Computed values

With PBEsol on rescaled r²SCAN geometries, we obtain for C at a vacancy trap on the Ni sublattice of orthorhombic nickel silicide (Ni2Si) [Pnma] (the lowest of the inequivalent Ni sites, C next to 3 Ni and 3 Si, including the vacancy's formation, C taken from CH4 with release of H2, removed Ni referred to the pure element) (remark: not checked against measurements) a heat of solution without zero-point correction of 4.94 eV and a zero-point-corrected dissolution energy (zero-point term from r²SCAN) of 4.38 eV. Calculations on C trapped at a vacancy of Sc in Al3Sc [Pm-3m] (C next to 4 Al and 1 Sc, including the vacancy's formation, C taken from CH4 with release of H2, removed Sc referred to the pure element) with PBEsol on rescaled r²SCAN geometries (remark: not checked against measurements; a site further from the vacancy may bind it more) yield a heat of solution without zero-point correction of 5.04 eV and a zero-point-corrected dissolution energy (zero-point term from r²SCAN) of 4.49 eV. With PBEsol on rescaled r²SCAN geometries, we obtain for F at a vacancy trap on the N sublattice of cubic tungsten nitride (WN) [Pm-3m] (F next to 4 W and 8 N, including the vacancy's formation, F taken from HF with release of H2, removed N referred to the pure element) (remark: not checked against measurements) a heat of solution without zero-point correction of 1.88 eV and a zero-point-corrected dissolution energy (zero-point term from r²SCAN) of 1.83 eV. Calculations on a substitutional palladium impurity at the silicon site in orthorhombic titanium silicide (TiSi2) [Fddd] with optB86b-vdW on r²SCAN geometries (remark: not checked against measurements) yield a solution energy of Pd relative to bulk Pd and bulk Si of 1.08 eV.